Relaxed structures from a DFT study of the reaction Si-O + HCl → Si-Cl + H-O of one molecule with one Si-O bond in borosilicate glass with four B to 15 Si (modelled as Si30B8O72)

They can include metastable forms, forms that only their symmetry keeps from distorting, and reference structures, such as a clean host or a free molecule. Many lattices were held, and may come from another functional. Learned potentials proposed many of the starting structures, and made any amorphous part.

A cell of the film with the gas or its products, at a minimum along the reaction's path (8 B, 1 Cl, 1 H, 72 O and 30 Si atoms), relaxed in r2SCAN+rVV10:
112
Lattice="11.5515 0.1572 -0.0974 0.1577 11.8172 0.1142 -0.0971 0.1138 11.9483" pbc="T T T"
O 3.437 4.389 0.239
B 3.484 5.754 0.24
Si 1.055 6.852 0.341
Si 0.173 3.897 0.381
O 7.495 10.211 0.389
B 1.678 10.484 0.378
Si 8.821 11.118 0.409
O 0.362 10.767 0.572
O 6.95 4.704 0.667
O 8.322 0.792 0.86
O 2.534 6.487 0.908
O 5.012 9.647 0.929
O 2.384 9.763 1.301
O 0.163 7.58 1.484
O 9.849 10.435 1.464
B 11.176 10.72 1.604
Si 3.833 10.074 1.927
O 0.267 3.829 1.993
Si 6.811 4.245 2.208
O 3.899 11.682 2.179
Si 7.709 1.256 2.291
O 6.202 0.687 2.412
O 7.614 2.854 2.422
O 5.242 4.171 2.6
O 9.739 6.712 2.862
Si 11.252 7.289 2.885
O 0.199 10.692 2.928
Si 4.749 0.601 3.097
O 7.516 5.347 3.126
O 2.618 4.138 3.196
Si 1.03 4.383 3.32
O 8.672 0.632 3.424
O 4.05 9.337 3.357
O 4.115 2.007 3.496
O 0.712 5.968 3.467
Si 4.089 3.613 3.59
Si 8.869 5.782 3.858
O 11.266 8.525 3.915
Si 11.299 10.111 4.205
O 9.754 4.49 4.273
O 5.039 11.483 4.528
O 0.448 3.66 4.662
O 9.884 10.675 4.738
B 9.075 11.783 4.7
Si 4.506 9.975 4.784
O 4.4 4.036 5.102
B 10.778 4.125 5.114
O 8.452 6.579 5.197
O 0.87 10.25 5.408
Cl 3.038 6.887 5.528
O 5.692 9.124 5.455
O 8.348 0.42 5.74
O 3.189 10.032 5.744
H 2.761 8.128 5.758
B 2.041 10.801 5.795
O 1.909 0.264 6.153
O 6.354 5.298 6.252
O 10.589 4.069 6.462
Si 5.211 4.206 6.479
Si 7.628 6.231 6.55
O 5.919 2.815 6.914
Si 6.415 9.023 6.905
O 4.343 0.702 7.1
O 7.599 10.099 7.056
O 7.115 7.612 7.156
Si 2.761 0.95 7.348
Si 8.187 11.571 7.298
O 2.466 2.535 7.427
O 4.134 4.594 7.623
O 8.615 5.482 7.581
O 1.508 4.946 7.713
Si 10.15 5.009 7.707
Si 5.574 1.505 7.786
O 11.09 6.346 7.782
O 6.892 0.618 7.922
B 0.895 6.117 8.043
O 5.228 9.216 7.985
Si 2.724 3.979 8.118
O 9.478 11.591 8.264
O 1.605 7.17 8.534
O 2.333 0.241 8.733
O 10.329 4.194 9.089
O 1.115 9.753 9.086
O 5.081 1.888 9.274
O 5.377 7.013 9.427
Si 4.915 8.575 9.429
Si 9.822 0.369 9.57
O 11.432 0.372 9.583
Si 1.779 8.362 9.595
O 2.74 3.88 9.723
Si 1.424 11.228 9.713
O 9.334 1.885 9.789
O 3.349 8.678 9.767
Si 9.497 3.417 10.237
O 5.586 4.851 10.319
O 8.024 4.04 10.364
B 5.1 6.116 10.405
O 5.817 9.386 10.48
Si 5.051 1.572 10.857
O 9.342 11.304 10.875
O 1.093 7.941 11.007
Si 2.73 3.342 11.238
Si 6.665 4.05 11.209
O 2.147 11.007 11.156
O 5.511 11.86 11.319
O 3.587 1.99 11.406
O 6.154 2.547 11.535
O 4.317 6.546 11.459
O 1.215 3.05 11.693
O 10.226 3.598 11.676
O 0.266 5.558 11.839
Si 5.899 10.351 11.753

A cell of the film after the reaction (8 B, 1 Cl, 1 H, 72 O and 30 Si atoms), relaxed in r2SCAN+rVV10:
112
Lattice="11.5515 0.1572 -0.0974 0.1577 11.8172 0.1142 -0.0971 0.1138 11.9483" pbc="T T T"
O 3.688 4.469 0.246
B 3.645 5.832 0.227
Si 1.179 6.808 0.345
O 4.772 9.832 0.256
Si 0.332 3.841 0.383
O 0.269 10.393 0.506
B 1.63 10.558 0.478
Si 8.578 10.941 0.479
O 6.881 4.557 0.789
O 2.669 6.507 0.92
O 7.727 0.269 1.27
O 2.448 10.026 1.438
O 9.685 10.147 1.351
O 0.271 7.462 1.526
B 11.016 10.436 1.502
Si 4.053 10.194 1.631
O 0.233 3.807 1.995
O 4.363 11.719 2.117
Si 6.824 3.981 2.291
O 7.604 2.577 2.453
Si 7.629 0.988 2.707
O 5.28 3.791 2.729
O 11.545 10.69 2.723
O 4.673 9.199 2.768
O 9.865 6.528 2.882
Si 11.367 7.157 2.93
O 2.627 3.883 3.066
O 7.593 5.089 3.163
Si 1.078 4.252 3.308
Si 4.675 0.373 3.49
O 6.287 0.526 3.499
O 0.854 5.853 3.534
O 8.913 0.528 3.572
Si 4.035 3.389 3.679
Si 8.954 5.59 3.842
O 3.992 1.775 3.881
O 11.375 8.408 3.956
Si 11.366 10.017 4.174
O 9.828 4.308 4.303
Si 4.696 9.383 4.379
O 4.402 10.977 4.628
O 0.533 3.509 4.651
O 10.007 10.522 4.906
B 9.253 11.665 4.86
Cl 3.29 8.028 4.992
B 10.872 3.961 5.122
O 4.21 4.138 5.089
O 8.512 6.434 5.141
O 6.087 8.993 5.111
O 1.048 10.347 5.159
O 8.511 0.335 5.875
O 6.297 5.311 6.171
B 1.738 10.932 6.17
O 1.541 0.472 6.286
Si 5.127 4.243 6.408
O 10.719 3.93 6.476
Si 7.659 6.114 6.479
O 5.815 2.803 6.685
Si 6.519 8.898 6.689
H 2.604 9.267 6.737
O 2.515 10.192 7.008
O 4.052 0.85 7.064
O 7.27 7.539 7.085
O 7.576 10.039 7.071
Si 2.492 1.135 7.433
Si 8.088 11.529 7.363
O 2.271 2.739 7.501
O 8.599 5.254 7.474
O 5.118 8.959 7.512
Si 5.404 1.548 7.613
O 4.136 4.64 7.622
Si 10.179 4.938 7.623
O 11.001 6.344 7.564
O 6.641 0.551 7.705
O 1.602 5.256 7.847
B 0.773 6.326 7.977
Si 2.701 4.139 8.188
O 1.232 7.541 8.381
O 9.204 11.593 8.526
O 2.129 0.505 8.88
O 5.061 2.078 9.096
O 10.447 4.277 9.07
Si 4.822 8.576 9.057
O 5.317 7.042 9.271
O 0.979 9.955 9.405
O 3.283 8.722 9.487
Si 1.683 8.515 9.576
Si 9.627 0.552 9.708
O 11.239 0.557 9.725
O 9.147 2.095 9.683
O 2.794 4 9.791
O 5.771 9.569 9.895
Si 1.272 11.468 9.907
Si 9.589 3.546 10.225
O 5.774 5.003 10.322
B 5.176 6.221 10.34
Si 5.252 1.696 10.648
O 8.269 4.4 10.562
O 1.219 7.888 11.006
O 5.782 11.974 10.954
O 6.463 2.591 11.227
Si 6.82 4.164 11.213
O 9.196 11.704 11.152
Si 2.939 3.41 11.287
Si 5.886 10.396 11.256
O 3.87 2.101 11.385
O 4.409 6.668 11.399
O 2.036 11.347 11.35
O 10.465 3.467 11.582
O 0.429 5.498 11.829
O 1.48 3.038 11.854
O 7.307 10.058 11.947

A cell of the film with the gas or its products, at a minimum along the reaction's path (8 B, 1 Cl, 1 H, 72 O and 30 Si atoms), relaxed in r2SCAN+rVV10:
112
Lattice="11.3768 0.2237 0.1267 0.2234 11.6565 -0.1698 0.1243 -0.1699 11.7415" pbc="T T T"
O 10.69 2.796 0.155
Si 9.319 6.715 0.422
O 10.165 5.346 0.478
Si 6.523 5.676 0.451
O 5.595 2.415 0.624
Si 11.309 4.219 0.643
O 3.5 4.065 0.817
O 10.665 10.844 0.816
O 7.831 6.437 0.991
Si 6.403 1.11 1.168
O 9.995 7.828 1.377
Si 4.851 3.567 1.519
O 7.875 1.549 1.661
O 5.869 4.816 1.66
O 0.422 3.807 2.054
O 5.58 0.496 2.433
Si 10.922 11.061 2.394
O 2.913 0.758 2.507
O 1.049 11.363 2.461
B 2.366 11.362 2.772
O 4.485 2.847 2.919
Si 9.8 8.353 2.891
O 9.561 3.08 3.037
Si 4.337 1.235 3.144
Si 8.666 1.736 3.06
O 8.255 8.819 3.139
O 10.749 9.629 3.123
O 9.631 0.443 3.217
Si 11.032 3.557 3.523
Cl 3.597 6.759 3.481
H 4.888 6.784 3.502
O 2.996 10.395 3.52
O 10.155 7.164 3.917
O 0.378 2.116 4.178
O 6.795 6.894 4.208
O 7.609 1.95 4.287
O 6.832 4.241 4.425
Si 7.361 8.418 4.417
O 10.938 4.772 4.568
O 6.143 9.445 4.647
O 4.343 1.007 4.742
B 2.72 9.942 4.782
B 7.066 3.005 4.979
Si 10.162 6.077 5.103
Si 7.103 5.643 5.214
O 1.442 9.704 5.178
B 3.355 1.591 5.481
O 2.169 0.929 5.644
Si 0.625 1.457 5.633
O 8.681 5.62 5.573
O 8.302 8.364 5.742
O 3.715 9.739 5.687
O 3.495 2.869 5.943
O 11.116 0.355 6.045
Si 5.274 9.666 6.01
O 6.744 2.867 6.303
Si 0.418 10.301 6.259
O 10.948 6.659 6.383
O 10.561 9.511 6.449
O 6.202 5.868 6.542
O 0.358 2.568 6.769
O 5.761 11.011 6.775
Si 9.066 9.168 6.912
O 5.578 8.405 6.995
O 3.656 6.665 7.088
O 8.34 10.584 7.107
B 3.845 3.155 7.225
O 9.134 2.765 7.325
B 2.993 5.521 7.411
Si 5.25 6.872 7.396
O 1.652 5.47 7.549
Si 7.555 2.584 7.66
O 3.748 4.412 7.691
O 1.044 10.422 7.743
Si 11.495 6.122 7.809
Si 7.035 11.243 7.756
Si 10.572 3.205 7.935
O 4.283 2.136 8.032
O 7.166 1.123 8.191
O 10.634 4.798 8.21
O 9.02 8.306 8.283
O 7.14 3.631 8.829
O 2.309 0.667 8.916
O 11.315 7.274 8.936
O 5.46 6.635 8.986
Si 1.93 10.852 9.009
O 3.16 9.838 9.227
O 6.723 10.533 9.171
O 10.813 2.412 9.315
Si 3.597 1.533 9.364
Si 10.019 8.058 9.539
O 4.674 0.624 10.13
B 7.567 3.633 10.129
B 3.876 9.18 10.182
O 10.377 9.477 10.218
O 3.077 2.721 10.295
Si 4.568 6.576 10.347
O 3.559 5.314 10.355
O 3.607 7.87 10.405
O 1.04 10.851 10.364
Si 5.816 11.031 10.404
Si 9.961 2.052 10.643
O 8.506 2.738 10.569
O 9.771 0.451 10.72
O 9.337 7.104 10.65
O 4.883 9.796 10.879
O 7.035 4.54 10.97
Si 10.887 10.816 10.96
Si 2.895 4.071 11.134
O 1.317 4.304 11.37
O 5.556 6.553 11.624
O 6.814 11.487 11.585

A cell of the film after the reaction (8 B, 1 Cl, 1 H, 72 O and 30 Si atoms), relaxed in r2SCAN+rVV10:
112
Lattice="11.3768 0.2237 0.1267 0.2234 11.6565 -0.1698 0.1243 -0.1699 11.7415" pbc="T T T"
O 10.802 2.832 0.223
O 3.727 4.054 0.341
Si 9.405 6.746 0.439
Si 6.501 5.79 0.511
O 10.137 5.327 0.652
Si 11.345 4.268 0.753
O 7.863 6.585 0.832
O 10.731 10.904 0.949
Si 6.398 1.343 1.395
O 10.037 7.859 1.424
O 5.708 2.8 1.601
O 3.38 1.796 1.697
Si 4.142 3.245 1.657
O 3.253 10.86 1.763
O 7.918 1.459 1.89
O 5.825 5.351 1.899
O 0.481 3.823 2.147
O 5.502 0.275 2.231
Si 3.906 0.449 2.448
H 6.332 4.945 2.619
Si 10.953 11.029 2.551
B 2.315 10.449 2.676
O 1.125 11.132 2.726
Si 9.777 8.329 2.943
Si 8.743 1.733 3.247
O 9.636 3.075 3.16
O 8.242 8.818 3.181
O 10.71 9.594 3.24
Cl 3.514 4.248 3.301
O 9.731 0.458 3.407
Si 11.114 3.565 3.621
O 2.699 9.477 3.553
O 10.118 7.114 3.941
O 3.642 0.549 4.039
O 0.5 2.136 4.25
O 6.837 6.927 4.301
O 6.863 4.317 4.391
O 7.688 2.014 4.473
Si 7.367 8.45 4.482
O 11.007 4.78 4.665
O 6.141 9.48 4.667
B 2.577 9.578 4.912
B 3.431 1.332 5.12
B 7.13 3.126 5.052
Si 10.192 6.077 5.164
Si 7.147 5.684 5.285
O 4.302 2.301 5.499
O 1.354 9.569 5.474
Si 0.738 1.528 5.732
O 8.723 5.601 5.652
O 3.67 9.711 5.707
O 8.317 8.427 5.815
O 2.294 1.128 5.866
Si 5.236 9.7 6.001
O 11.232 0.426 6.142
O 6.854 3.196 6.39
O 10.987 6.715 6.412
Si 0.389 10.383 6.456
O 3.611 4.252 6.642
O 6.287 5.918 6.636
O 10.441 9.731 6.639
B 4.032 2.972 6.683
O 5.659 11.111 6.686
O 0.386 2.659 6.829
B 3.017 5.415 7.032
O 3.724 6.583 6.955
O 5.56 8.464 7.006
Si 8.992 9.212 7.056
O 8.114 10.506 7.349
Si 5.254 6.92 7.383
O 9.186 2.92 7.458
O 1.731 5.44 7.452
Si 7.607 2.749 7.741
Si 0.234 5.962 7.687
Si 6.862 11.399 7.744
O 4.209 2.271 7.836
O 1.007 10.53 7.936
O 7.168 1.242 8.008
Si 10.648 3.305 8.036
O 10.753 4.897 8.326
O 9.104 8.31 8.398
O 2.177 0.922 8.934
O 11.514 7.404 8.886
O 7.146 3.659 9.005
O 5.37 6.741 8.979
Si 1.946 11.071 9.12
Si 3.401 1.94 9.189
O 6.351 10.99 9.207
O 3.266 10.162 9.284
O 10.865 2.469 9.394
Si 10.211 8.116 9.575
O 2.796 3.313 9.752
O 4.458 1.281 10.211
B 7.567 3.635 10.314
O 10.525 9.528 10.311
B 3.983 9.648 10.338
O 3.317 5.803 10.384
Si 4.543 6.864 10.369
O 1.124 10.997 10.52
Si 5.402 0.034 10.624
O 3.908 8.321 10.565
Si 10.033 2.101 10.732
O 8.59 2.81 10.696
O 9.64 7.072 10.657
O 9.832 0.499 10.828
Si 2.819 4.381 10.95
O 4.771 10.473 11.105
Si 10.974 10.883 11.086
O 6.946 4.409 11.228
O 1.318 4.485 11.52
O 6.515 0.655 11.611
O 5.563 6.606 11.57

A cell of the film with the gas or its products, at a minimum along the reaction's path (8 B, 1 Cl, 1 H, 72 O and 30 Si atoms), relaxed in r2SCAN+rVV10:
112
Lattice="11.3768 0.2237 0.1267 0.2234 11.6565 -0.1698 0.1243 -0.1699 11.7415" pbc="T T T"
O 6.618 11.686 -0.077
O 10.705 2.858 0.167
Si 6.517 5.713 0.444
Si 9.343 6.766 0.521
O 5.554 2.449 0.635
O 10.177 5.395 0.629
Si 11.333 4.276 0.668
O 3.472 4.095 0.774
O 10.762 10.828 0.763
O 7.822 6.477 0.983
Si 6.432 1.201 1.182
O 7.926 1.704 1.517
Si 4.815 3.615 1.506
O 9.972 7.884 1.5
O 5.854 4.842 1.644
O 0.555 3.837 2.04
Si 10.981 11.181 2.321
O 1.139 11.372 2.428
O 5.721 0.633 2.543
O 3.028 0.72 2.485
B 2.447 11.356 2.772
Si 8.748 1.972 2.888
O 4.436 2.913 2.917
O 9.606 3.337 2.928
O 9.794 0.735 2.969
Si 9.779 8.492 2.984
O 10.662 9.828 3.146
Si 4.385 1.3 3.168
O 8.218 8.881 3.22
Si 11.085 3.694 3.495
O 3.039 10.406 3.572
O 7.642 2.214 4.058
O 10.21 7.383 4.073
O 0.311 2.211 4.182
O 6.812 6.963 4.296
H 7.269 11.562 4.319
O 6.81 4.375 4.548
O 11.022 4.938 4.505
Si 7.32 8.489 4.499
O 6.036 9.459 4.663
O 4.373 1.075 4.767
B 2.719 10.009 4.843
B 7.117 3.109 4.947
Cl 8.361 11.423 4.982
Si 10.24 6.192 5.153
O 1.432 9.72 5.183
Si 7.163 5.756 5.311
O 2.15 0.976 5.54
B 3.35 1.626 5.491
Si 0.605 1.5 5.6
O 8.762 5.705 5.607
O 3.685 9.886 5.798
O 8.195 8.467 5.877
O 11.109 0.383 5.994
O 3.483 2.867 6.034
Si 5.256 9.729 6.068
O 6.847 2.763 6.249
Si 0.386 10.33 6.242
O 11.063 6.68 6.452
O 10.505 9.569 6.453
O 6.314 5.971 6.676
O 0.385 2.572 6.779
O 5.88 11.038 6.788
O 3.698 6.67 7.087
O 5.535 8.478 7.057
Si 9.072 9.135 7.052
B 3.93 3.165 7.282
O 9.178 2.772 7.362
B 3.079 5.507 7.437
Si 5.274 6.938 7.457
O 1.743 5.396 7.588
O 8.405 10.458 7.647
Si 7.594 2.564 7.661
O 3.892 4.438 7.712
Si 0.221 5.881 7.741
O 1.032 10.468 7.714
Si 7.038 11.237 7.912
Si 10.616 3.208 7.966
O 4.383 2.162 8.101
O 7.21 1.124 8.262
O 10.699 4.799 8.25
O 9.174 8.1 8.292
O 2.352 0.7 8.816
O 7.149 3.648 8.795
O 11.475 7.238 9.028
Si 1.937 10.911 8.96
O 5.442 6.745 9.052
O 3.132 9.864 9.237
O 10.863 2.399 9.335
O 6.463 10.593 9.27
Si 3.569 1.6 9.383
Si 10.153 8.023 9.582
B 7.576 3.695 10.096
O 10.448 9.512 10.15
O 2.952 2.818 10.21
O 4.542 0.739 10.316
O 3.543 5.383 10.345
B 3.784 9.247 10.268
O 1.042 10.981 10.306
Si 4.538 6.652 10.395
O 8.55 2.839 10.546
O 3.557 7.929 10.484
Si 5.653 11.113 10.543
Si 9.977 2.098 10.658
O 9.471 7.14 10.744
O 9.751 0.497 10.759
O 7.01 4.594 10.935
Si 10.91 10.863 10.914
Si 2.853 4.143 11.101
O 4.692 9.913 11.053
O 1.284 4.415 11.35
O 5.529 6.596 11.666

A cell of the film with the gas or its products, at a minimum along the reaction's path (8 B, 1 Cl, 1 H, 72 O and 30 Si atoms), relaxed in r2SCAN+rVV10:
112
Lattice="11.3768 0.2237 0.1267 0.2234 11.6565 -0.1698 0.1243 -0.1699 11.7415" pbc="T T T"
O 1.275 4.554 -0.053
O 5.337 6.726 0.019
O 10.787 2.806 0.133
O 10.12 5.323 0.369
Si 9.299 6.712 0.391
O 3.798 3.9 0.507
Si 6.455 5.687 0.54
O 10.802 10.38 0.562
Si 11.273 4.241 0.713
O 6.037 2.453 0.885
O 7.805 6.452 0.951
Si 6.607 1.01 1.326
O 9.987 7.729 1.425
Si 4.977 3.506 1.52
O 8.133 1.06 1.835
O 5.831 4.858 1.792
O 1.566 10.493 1.883
Si 11.345 10.683 2.042
O 0.136 3.818 2.173
O 3.005 0.469 2.365
O 5.64 0.429 2.491
B 2.666 10.929 2.54
O 10.569 0.477 2.668
O 4.26 2.742 2.752
Si 9.764 8.319 2.906
Si 9.173 1.182 3.049
Si 4.314 1.147 3.067
O 8.235 8.859 3.113
O 10.787 9.556 3.053
O 9.492 2.723 3.401
O 3.246 10.199 3.547
Si 10.91 3.477 3.681
O 10.083 7.163 3.981
O 6.618 2.369 4.203
O 0.523 2.193 4.277
O 6.669 7.134 4.357
Si 7.316 8.614 4.421
H 6.679 1.488 4.604
Cl 8.475 0.163 4.685
O 4.29 0.955 4.667
O 6.353 4.621 4.686
O 10.7 4.701 4.687
O 6.11 9.66 4.656
B 2.808 9.979 4.82
B 6.547 3.357 5.127
O 1.48 9.796 5.078
Si 10.039 6.084 5.173
Si 6.948 5.936 5.404
B 3.443 1.613 5.5
O 8.536 5.745 5.646
Si 0.727 1.515 5.731
O 8.29 8.618 5.717
O 2.26 1.006 5.8
O 3.71 9.946 5.839
O 3.729 2.875 5.94
O 11.201 0.42 6.104
Si 5.3 9.895 6.052
Si 0.482 10.338 6.229
O 10.917 6.63 6.41
O 6.67 3.116 6.472
O 10.583 9.6 6.468
O 5.897 11.255 6.709
O 6.246 6.201 6.832
O 0.433 2.607 6.875
Si 9.091 9.239 6.957
O 5.56 8.686 7.107
O 9.178 2.913 7.203
B 3.976 3.249 7.23
O 3.647 6.844 7.179
B 3.052 5.631 7.397
O 8.388 10.601 7.424
O 1.707 5.5 7.474
O 3.859 4.543 7.594
Si 5.202 7.179 7.575
Si 7.636 2.748 7.69
O 1.21 10.375 7.66
Si 11.546 6.12 7.811
Si 7.063 11.4 7.833
Si 10.579 3.238 7.957
O 4.366 2.284 8.127
O 7.299 1.264 8.204
O 9.052 8.165 8.173
O 10.723 4.807 8.311
O 2.438 0.66 8.843
O 7.373 3.735 8.941
O 11.382 7.272 8.94
Si 2.027 10.861 8.941
O 5.314 6.994 9.177
O 6.466 10.786 9.192
O 10.644 2.357 9.3
O 3.213 9.821 9.27
Si 3.553 1.686 9.39
Si 10.045 8.047 9.452
O 10.367 9.568 9.879
O 2.773 2.908 10.082
O 1.045 10.935 10.224
B 7.606 3.656 10.284
O 4.588 0.939 10.388
O 3.427 5.487 10.385
B 3.827 9.325 10.386
Si 4.443 6.746 10.528
Si 5.704 11.266 10.518
Si 9.941 2.043 10.72
O 9.375 7.203 10.655
O 8.492 2.755 10.82
O 3.538 8.057 10.79
Si 10.919 10.766 10.799
O 9.778 0.442 10.867
Si 2.882 4.143 11.107
O 6.915 4.518 11.061
O 4.762 10.061 11.059
O 6.851 11.543 11.611

A cell of the film after the reaction (8 B, 1 Cl, 1 H, 72 O and 30 Si atoms), relaxed in r2SCAN+rVV10:
112
Lattice="11.3768 0.2237 0.1267 0.2234 11.6565 -0.1698 0.1243 -0.1699 11.7415" pbc="T T T"
O 5.327 6.72 0.028
O 10.773 2.807 0.135
O 10.121 5.327 0.378
Si 9.295 6.715 0.387
O 3.784 3.907 0.532
Si 6.448 5.68 0.539
O 10.818 10.383 0.557
Si 11.271 4.24 0.71
O 6.018 2.441 0.884
O 7.801 6.447 0.941
Si 6.603 1.006 1.334
O 9.972 7.742 1.418
Si 4.972 3.503 1.531
O 8.133 1.07 1.831
O 5.838 4.848 1.795
O 1.574 10.491 1.89
Si 11.353 10.684 2.04
O 0.152 3.814 2.167
O 3.012 0.466 2.384
O 5.649 0.43 2.512
B 2.673 10.924 2.552
O 10.572 0.478 2.662
O 4.262 2.74 2.768
Si 9.756 8.325 2.902
Si 9.179 1.189 3.041
O 10.783 9.559 3.049
Si 4.321 1.146 3.087
O 8.228 8.866 3.117
O 9.502 2.729 3.39
O 3.255 10.19 3.554
Si 10.921 3.479 3.676
O 10.077 7.161 3.969
O 6.63 2.391 4.191
O 0.527 2.194 4.279
O 6.649 7.144 4.357
Si 7.313 8.616 4.428
H 6.719 1.508 4.583
Cl 8.478 0.177 4.681
O 4.3 0.958 4.687
O 6.302 4.631 4.695
O 10.709 4.705 4.679
O 6.123 9.675 4.682
B 2.813 9.973 4.826
B 6.535 3.368 5.123
O 1.483 9.79 5.078
Si 10.025 6.08 5.159
Si 6.93 5.939 5.397
B 3.442 1.61 5.513
O 8.519 5.722 5.606
Si 0.727 1.511 5.732
O 8.3 8.595 5.714
O 2.259 0.997 5.801
O 3.71 9.941 5.85
O 3.715 2.874 5.953
O 11.2 0.416 6.095
Si 5.299 9.9 6.072
Si 0.483 10.335 6.226
O 10.883 6.627 6.409
O 6.673 3.117 6.465
O 10.588 9.593 6.468
O 5.879 11.262 6.74
O 6.258 6.211 6.838
O 0.436 2.599 6.88
Si 9.093 9.236 6.949
O 5.562 8.691 7.126
O 9.182 2.921 7.194
B 3.971 3.255 7.238
O 3.654 6.848 7.174
O 1.7 5.518 7.443
B 3.047 5.64 7.387
O 8.388 10.607 7.385
O 3.846 4.549 7.599
Si 5.207 7.179 7.582
Si 7.641 2.754 7.683
O 1.211 10.38 7.656
Si 11.538 6.124 7.8
Si 7.075 11.404 7.834
Si 10.58 3.238 7.957
O 4.378 2.297 8.136
O 7.31 1.268 8.201
O 9.044 8.178 8.178
O 10.733 4.805 8.313
O 2.452 0.659 8.832
O 7.38 3.741 8.934
O 11.378 7.277 8.928
Si 2.026 10.868 8.937
O 5.313 6.986 9.183
O 6.519 10.778 9.205
O 10.63 2.357 9.301
O 3.2 9.82 9.277
Si 3.571 1.677 9.39
Si 10.044 8.052 9.45
O 10.372 9.571 9.879
O 2.792 2.887 10.102
O 1.037 10.961 10.213
B 7.598 3.658 10.279
O 4.607 0.915 10.373
O 3.43 5.474 10.384
B 3.826 9.313 10.38
Si 4.439 6.737 10.531
Si 5.724 11.246 10.517
O 9.376 7.202 10.65
Si 9.928 2.044 10.721
O 8.48 2.757 10.823
O 3.529 8.047 10.786
Si 10.919 10.774 10.796
O 9.766 0.443 10.871
O 4.779 10.035 11.04
Si 2.883 4.134 11.113
O 6.893 4.513 11.053
O 6.848 11.525 11.632
O 1.391 4.378 11.671

A cell of the film with the gas or its products, at a minimum along the reaction's path (8 B, 1 Cl, 1 H, 72 O and 30 Si atoms), relaxed in r2SCAN+rVV10:
112
Lattice="11.3768 0.2237 0.1267 0.2234 11.6565 -0.1698 0.1243 -0.1699 11.7415" pbc="T T T"
O 6.583 11.677 -0.089
O 10.675 2.827 0.162
Si 6.483 5.699 0.444
Si 9.315 6.734 0.538
O 5.535 2.444 0.633
Si 11.294 4.242 0.678
O 10.127 5.351 0.653
O 3.438 4.072 0.769
O 10.686 10.791 0.769
O 7.786 6.464 0.987
Si 6.399 1.186 1.178
O 7.896 1.675 1.522
Si 4.782 3.601 1.503
O 9.951 7.843 1.523
O 5.815 4.833 1.644
O 0.518 3.792 2.047
Si 10.939 11.151 2.32
O 1.097 11.365 2.388
O 5.677 0.616 2.53
O 2.985 0.711 2.479
B 2.398 11.347 2.756
Si 8.707 1.935 2.9
O 4.402 2.897 2.913
O 9.57 3.297 2.949
O 9.746 0.693 2.987
Si 9.767 8.463 3.003
Si 4.346 1.283 3.16
O 8.211 8.87 3.242
O 10.659 9.794 3.153
Si 11.052 3.656 3.506
O 2.976 10.395 3.563
O 7.593 2.175 4.063
O 10.193 7.361 4.099
O 0.282 2.176 4.194
O 6.807 6.935 4.297
H 7.275 11.563 4.384
O 10.993 4.906 4.509
Si 7.301 8.464 4.507
O 6.802 4.349 4.559
O 6.015 9.432 4.656
O 4.334 1.05 4.758
B 2.675 9.999 4.839
B 7.082 3.077 4.955
Cl 8.366 11.408 5.043
Si 10.224 6.161 5.17
O 1.394 9.705 5.2
Si 7.148 5.733 5.322
B 3.323 1.6 5.498
O 2.121 0.955 5.562
Si 0.576 1.477 5.619
O 8.745 5.682 5.632
O 3.657 9.878 5.779
O 8.159 8.443 5.896
O 11.079 0.366 6.026
O 3.472 2.836 6.047
Si 5.225 9.709 6.055
O 6.804 2.73 6.255
Si 0.35 10.307 6.264
O 11.06 6.639 6.464
O 10.462 9.554 6.476
O 6.286 5.953 6.677
O 0.351 2.562 6.786
O 5.858 11.015 6.771
O 5.486 8.457 7.046
O 3.664 6.629 7.083
Si 9.034 9.1 7.076
B 3.91 3.129 7.299
O 9.139 2.765 7.357
B 3.057 5.466 7.451
Si 5.237 6.917 7.453
O 1.723 5.346 7.619
Si 7.559 2.537 7.664
O 3.878 4.403 7.727
O 0.993 10.433 7.737
O 8.351 10.399 7.703
Si 0.204 5.846 7.76
Si 6.993 11.211 7.917
Si 10.578 3.187 7.972
O 4.345 2.121 8.124
O 7.193 1.092 8.264
O 10.669 4.774 8.275
O 9.157 8.045 8.299
O 2.295 0.682 8.833
O 7.109 3.616 8.802
O 5.399 6.733 9.05
O 11.462 7.21 9.042
Si 1.889 10.89 8.985
O 10.813 2.359 9.332
O 3.092 9.854 9.266
O 6.364 10.593 9.262
Si 3.51 1.582 9.402
Si 10.133 7.986 9.592
B 7.538 3.67 10.102
O 10.408 9.483 10.149
O 2.887 2.815 10.202
O 3.502 5.371 10.35
B 3.743 9.234 10.294
O 0.991 10.959 10.329
O 4.462 0.731 10.366
Si 4.5 6.639 10.396
O 3.52 7.914 10.499
O 8.511 2.818 10.557
Si 5.591 11.106 10.558
Si 9.934 2.068 10.661
O 9.698 0.469 10.764
O 9.462 7.105 10.761
O 6.978 4.579 10.935
Si 10.856 10.834 10.921
Si 2.808 4.133 11.104
O 4.648 9.897 11.085
O 1.242 4.408 11.369
O 5.498 6.583 11.661
